compound; system; method; shortest bond from adsorbate Zr to surface Cu [Å]
ZrCl4 on the bare copper (110) surface; non-dissociative adsorption, θ = 0.93 nm⁻²; vdW-DF2; 2.88